Computed values

We ran DFT-PBEsol on the (100) surface of ZrTiSi (P4/nmm) (9.4 Å film) and found that its calculated electronic band gap is 0.00 eV.
We ran hybrid DFT (HSE06) on the Te(Sn)^{0} defect (6-fold site) in SrSn2Te3 (No. 26) (24-atom cell, from the pure elements) (remark: doubtful: it includes the strain energy of another functional's geometry) and found that its formation energy is 1.59 eV.
When the W(Ti) defect in TiIrRhGa (No. 119) (1 in 8) is calculated with DFT-PBEsol, the electronic DOS in a window of about ±0.4 eV centered on the Fermi energy is 0.370 states/eV per atom.
When a CdHg4Te5(100) slab (No. 119) (4.6 Å film) is calculated with DFT-PBEsol, the valence band maximum below the vacuum level is 5.07 eV.
When the (10-10) surface of RhGe4 (P3121) (8.9 Å film) is calculated with DFT (r2SCAN), the surface energy σ is 1.07 J/m2.
We ran MS1 on Ag2CuTaTe4 (No. 111) and found that its hole conductivity effective mass (directional harmonic mean) is 0.516 m_0.
We ran DFT-PBEsol on a slab cut parallel to the (11-20) plane of MgTi3O6 (about 8 Å thick (on the ordered crystal's own axes)) and found that its electron affinity χ is 3.94 eV.
We ran hybrid DFT (HSE06) on CsNa2TaSeS3 (No. 8) and found that its excess enthalpy over a mechanical mixture of I-42m CsNa2TaS4 and I-42m CsNa2TaSe4 is -0.672 meV atom⁻¹.
We ran BEEF-vdW on the (101) surface of Co2Cu2Al (I4/mmm) (8.2 Å film) and found that its electronic DOS in a window of about ±0.2 eV centered on the Fermi energy is 0.967 states/eV per atom, its spin polarisation near the Fermi level is -56.46 % and its largest local spin magnetic moment μ_spin is 1.523 Bohr magnetons.
When Ru4Al7Sb (P1) (middle pair) is calculated with DFT-PBEsol (remark: doubtful: the cells may differ in a second way, such as a distortion that only some of them made, so their differences needn't come from the stated change), the pair interaction energy (negative = attractive) is -0.564 eV.
We ran DFT (r2SCAN) on a Sr5SnSe6(010) slab (No. 12) (19.6 Å film) and found that its electron affinity χ is 1.51 eV.
We ran hybrid DFT (HSE06) on Ag substituting for Ta in wolframite-type GaTaO4 (P2/c) (1 in 8) (remark: doubtful: it includes the strain energy of another functional's geometry) and found that its substitution energy is 14.30 eV.
When a NiCu3(11-20) slab (No. 187) (7.5 Å film) is calculated with hybrid DFT (HSE06) (remark: doubtful: the cells may be in different spin or electronic states, so their differences needn't come from the stated change), the electronic DOS in a window of about ±0.2 eV centered on the Fermi energy is 0.267 states/eV per atom, the spin polarisation near the Fermi level is -5.07 % and the largest local spin magnetic moment μ_spin is 1.044 Bohr magnetons.
We ran DFT (r2SCAN) on GaAlN2 (P4/nmm) and found that its cell length a is 2.919 Å and its c-axis lattice parameter is 8.284 Å.
When Ba2Ag3PdZn4 (C222) is calculated with DFT-PBEsol, the incompressibility is 58 GPa.
When Ti5Si (Cmmm) is calculated with vdW-DF-cx, the electronic DOS in a window of about ±0.2 eV centered on the Fermi energy is 1.181 states/eV per atom.
We ran BLYP on a ZrHgS2(11-20) slab (No. 166) (3.6 Å film) and found that its valence band maximum below the vacuum level is 4.84 eV.
We ran DFT (r2SCAN) on the P(N) defect in Ca3GaN (No. 221) (1 in 7) and found that its substitution energy is 0.64 eV.
When Ti5Ge (Cmmm) is calculated with hybrid DFT (HSE06), the electronic DOS in a window of about ±0.4 eV centered on the Fermi energy is 0.725 states/eV per atom.
We ran BLYP on the (010) surface of Sc2IrCoGa4 (Amm2) (10.2 Å film) and found that its work function φ is 3.69 eV.
We ran DFT (r2SCAN) on Ge substituting for Si in MgRuRhSi (F-43m) (1 in 8) and found that its cell length a is 5.953 Å, its mean distance between the dopant and its 8 nearest neighbours is 2.602 Å and its volume change per atom is 0.631 %.
When SnGe (No. 156) is calculated with DFT-PBEsol, the electronic DOS in a window of about ±0.4 eV centered on the Fermi energy is 0.142 states/eV per atom.
When the Li(Ti) defect (next to 9 Pd and 5 Ti) in Ti3Pd5 (No. 123) (1 in 12) is calculated with hybrid DFT (HSE06), the electronic DOS in a window of about ±0.4 eV centered on the Fermi energy is 0.456 states/eV per atom.
We ran DFT-PBEsol on a MgCd2Hg2Te5(010) slab (No. 44) (6.9 Å film) and found that its calculated electronic band gap is 1.13 eV.
When Ru4Rh3 (No. 176) is calculated with PBEsol+DMFT, the max. long-lived d moment (PM state) is 0.110 Bohr magnetons, the max. instantaneous d moment is 1.602 Bohr magnetons and the quasi-particle mass in units of the bare band mass is 1.196.
We ran DFT-PBEsol on the Pb(i)^{0} defect in Pt5PbSi (No. 123) (28-atom cell) and found that its electronic DOS in a window of about ±0.4 eV centered on the Fermi energy is 0.360 states/eV per atom.
We ran HISS on MgSn5Te6 (No. 12) and found that its calculated electronic band gap is 0.56 eV.
When Zr2TaNbSe4Te4 (No. 12) is calculated with optB88-vdW (remark: doubtful: it includes the strain energy of another functional's geometry), the excess enthalpy over a mechanical mixture of P-3m1 ZrTaSe2Te2 and P-3m1 ZrNbSe2Te2 is -0.739 meV atom⁻¹.
We ran vdW-DF2 on Ag4CuIn (No. 156) (remark: doubtful: it includes the strain energy of another functional's geometry) and found that its formation energy per atom is 0.20 eV atom⁻¹.
When PtNiSi2 (No. 11) is calculated with DFT (r2SCAN), the Debye temperature from elastic constants is 418.5 K.
When In6GaSn2 (No. 12) is calculated with r²SCAN+D3(BJ)-ATM, the electronic DOS in a window of about ±0.4 eV centered on the Fermi energy is 0.431 states/eV per atom.
When Ru substituting for Ta in M-YTaO4 (C2/c) (1 in 4) is calculated with PBEsol+SOC, the net spin magnetization integrated over the cell is 2.918 Bohr magnetons, the largest local spin magnetic moment μ_spin is 1.802 Bohr magnetons and the maximum magnitude of the site-projected orbital moment is 0.052 Bohr magnetons.